Computed values

- monoclinic HfNb5N6 (#12): DFT-PBE minimum first-shell coordination distance d_min of Hf 2.168 Å, longest Hf bond length in the first coordination shell 2.229 Å
- monoclinic hafnium titanate (#13): DFT-PBE minimum first-shell coordination distance d_min of Hf 2.038 Å, longest Hf bond length in the first coordination shell 2.218 Å